Simulation summary

otherwise clean GaN(10-10) under +1.5% in-plane strain, reaction NH3(g) + CH3* → NH2* + CH4(g) (exchange with a surface group; the molecule's H atom bonds to the surface group's C atom, and the rest of the molecule stays on the surface) at a surface Ga atom, neighbouring N atom carrying H, lateral cell area 1.35 nm² by r2SCAN+rVV10 → TS distance between the H and C atoms that become bonded 1.28 Å, transition-state interatomic distance of the N–H bond broken in the reaction 1.56 Å, transition-state interatomic distance of the Ga–C bond broken in the reaction 2.22 Å, lower bound on the magnitude of the imaginary frequency at the transition state 856 cm^-1
amorphous SiO2 with 4.1 OH per nm², reaction O-H* + O-Y(MeCp)2* → (O)2Y(MeCp)* + MeCpH (later ligand exchange; following O-H* + Y(MeCp)3 → O-Y(MeCp)2* + MeCpH; the grafted Y is bonded to one O and one OH of the surface), 1.45 nm² cell by r2SCAN+rVV10 (remark: one patch of a glass that a learned potential made) → saddle-point distance R(H···C) of the bond formed in the reaction 1.36 Å, saddle-point distance R(O···H) of the bond broken in the reaction 1.31 Å, Y-C distance at the transition state (a bond that the reaction breaks, shortest of 5) 2.68 Å, Y-C distance at the transition state (a bond that the reaction breaks, longest of 5) 2.80 Å, transition-state ν$_{imag}$ (lower bound) 1172 cm^-1
otherwise H-terminated (111) face of diamond, reaction PH2* → PH* + H* (decomposition of an adsorbed fragment; the group's H moves to a surface C atom that is two bonds from its site) at two neighbouring top atoms (C-PH2 and bare C), simulation cell of area 0.88 nm² by r2SCAN+rVV10 → saddle-point distance R(H···C) of the bond formed in the reaction 1.60 Å, saddle-point distance R(P···H) of the bond broken in the reaction 1.63 Å, transition-state ν$_{imag}$ (lower bound) 1332 cm^-1